| crystal | symmetry | functional | result |
|---|---|---|---|
| orthorhombic Bi₂CrO₆ | #41 | r²SCAN | mean on site force constant (Bi) 144 N/m; mean on site force constant (Cr) 911 N/m; mean on site force constant (O) 197 N/m |
| cubic Al₃NdO₈Pb₂ | #224 | r²SCAN | mean on site force constant (Pb) 123 N/m; mean on site force constant (Nd) 181 N/m; mean on site force constant (Al) 480 N/m; mean on site force constant (O) 244 N/m |
| trigonal NiO₆TeZr | #163 | r2SCAN+U | mean on site force constant (Ni) 105 N/m; mean on site force constant (Zr) 346 N/m; mean on site force constant (Te) 731 N/m; mean on site force constant (O) 226 N/m |
| rhombohedral I₆O₁₈PtRb₂ | #148 | r²SCAN | mean on site force constant (Rb) 41 N/m; mean on site force constant (Pt) 680 N/m; mean on site force constant (I) 563 N/m; mean on site force constant (O) 218 N/m |
| rhombohedral CaI₈Rb₆ | #148 | r2SCAN+rVV10 | mean on site force constant (Rb) 24 N/m; mean on site force constant (Ca) 63 N/m; mean on site force constant (I) 31 N/m |
| monoclinic Se₃Ta | #11 | r2SCAN+rVV10 | mean on site force constant (Ta) 251 N/m; mean on site force constant (Se) 139 N/m |
| tetragonal Ge₂OSc₄ | #139 | r²SCAN | mean on site force constant (Sc) 122 N/m; mean on site force constant (Ge) 101 N/m; mean on site force constant (O) 188 N/m |
| laurionite-type HIOPb | - | r²SCAN | mean on site force constant (Pb) 79 N/m; mean on site force constant (O) 334 N/m; mean on site force constant (H) 274 N/m; mean on site force constant (I) 32 N/m |
| Mg2(BO3)F | Pnma | r²SCAN | mean on site force constant (Mg) 177 N/m; mean on site force constant (B) 646 N/m; mean on site force constant (O) 347 N/m; mean on site force constant (F) 117 N/m |
| trigonal GeSSb₄Te₆ | #164 | r2SCAN+rVV10 | mean on site force constant (Ge) 43 N/m; mean on site force constant (Sb) 73 N/m; mean on site force constant (Te) 72 N/m; mean on site force constant (S) 44 N/m |
| CsCrP2O7 | P21/c | r2SCAN+U | mean on site force constant (Cs) 51 N/m; mean on site force constant (Cr) 353 N/m; mean on site force constant (P) 1013 N/m; mean on site force constant (O) 370 N/m |
| rhombohedral NdRbSe₂ | #166 | r2SCAN+rVV10 | mean on site force constant (Rb) 35 N/m; mean on site force constant (Nd) 111 N/m; mean on site force constant (Se) 79 N/m |
| monoclinic SSe₂ | #4 | r2SCAN+rVV10 | mean on site force constant (Se) 117 N/m; mean on site force constant (S) 124 N/m |
| LiTbO2 | Pnma | r²SCAN | mean on site force constant (Li) 80 N/m; mean on site force constant (Tb) 252 N/m; mean on site force constant (O) 158 N/m |
| orthorhombic As₂GaK₂Na | #72 | r2SCAN+rVV10 | mean on site force constant (K) 28 N/m; mean on site force constant (Na) 47 N/m; mean on site force constant (Ga) 111 N/m; mean on site force constant (As) 90 N/m |
| trigonal AsCuO₆Rh | #163 | r²SCAN | mean on site force constant (Cu) 127 N/m; mean on site force constant (Rh) 616 N/m; mean on site force constant (As) 382 N/m; mean on site force constant (O) 229 N/m |
| Sr2CuO2Cl2 | I4/mmm | r²SCAN | mean on site force constant (Sr) 105 N/m; mean on site force constant (Cu) 191 N/m; mean on site force constant (O) 130 N/m; mean on site force constant (Cl) 56 N/m |
| B19 MoIr | Pmma | r²SCAN | mean on site force constant (Mo) 210 N/m; mean on site force constant (Ir) 251 N/m |
| orthorhombic CoGaMn₂ | #44 | r²SCAN | mean on site force constant (Mn) 140 N/m; mean on site force constant (Co) 135 N/m; mean on site force constant (Ga) 136 N/m |
| Ti8CN7 | Fm-3m | r²SCAN | mean on site force constant (Ti) 215 N/m; mean on site force constant (C) 298 N/m; mean on site force constant (N) 236 N/m |
| monoclinic CoF₄Zn | #14 | r2SCAN+U | mean on site force constant (Zn) 175 N/m; mean on site force constant (Co) 209 N/m; mean on site force constant (F) 113 N/m |
| tetragonal NbP₂S₈ | #118 | r²SCAN | mean on site force constant (Nb) 350 N/m; mean on site force constant (P) 367 N/m; mean on site force constant (S) 173 N/m |
| tetragonal As₂F₁₂Mn | #122 | r2SCAN+U | mean on site force constant (Mn) 121 N/m; mean on site force constant (As) 832 N/m; mean on site force constant (F) 190 N/m |
| La3ScO6 | R-3 | r²SCAN | mean on site force constant (La) 211 N/m; mean on site force constant (Sc) 211 N/m; mean on site force constant (O) 127 N/m |
| triclinic NaBrO₂·3H₂O | #2 | r2SCAN+rVV10 | mean on site force constant (Na) 65 N/m; mean on site force constant (H) 260 N/m; mean on site force constant (Br) 309 N/m; mean on site force constant (O) 396 N/m |
| monoclinic ordered Rb₁.₅K₀.₅TlCl₃ | #12 | r2SCAN+rVV10 | mean on site force constant (Rb) 36 N/m; mean on site force constant (K) 32 N/m; mean on site force constant (Tl) 27 N/m; mean on site force constant (Cl) 30 N/m |
| monoclinic GeMgNa₂O₄ | #7 | r²SCAN | mean on site force constant (Na) 65 N/m; mean on site force constant (Mg) 225 N/m; mean on site force constant (Ge) 600 N/m; mean on site force constant (O) 238 N/m |
| tetragonal Cl₅MnRb₃ | #140 | r2SCAN+U+rVV10 | mean on site force constant (Rb) 29 N/m; mean on site force constant (Mn) 142 N/m; mean on site force constant (Cl) 52 N/m |
| CsFeI3 | C2/c | r2SCAN+U+rVV10 | mean on site force constant (Cs) 15 N/m; mean on site force constant (Fe) 58 N/m; mean on site force constant (I) 46 N/m |
| monoclinic ordered CdSnAs₁.₅P₀.₅ | #5 | r2SCAN+rVV10 | mean on site force constant (Cd) 90 N/m; mean on site force constant (Sn) 168 N/m; mean on site force constant (As) 147 N/m; mean on site force constant (P) 154 N/m |
| La2Ti4O11 | C2/c | r²SCAN | mean on site force constant (La) 178 N/m; mean on site force constant (Ti) 384 N/m; mean on site force constant (O) 203 N/m |
| triclinic AgFO | #2 | r²SCAN | mean on site force constant (Ag) 71 N/m; mean on site force constant (O) 325 N/m; mean on site force constant (F) 47 N/m |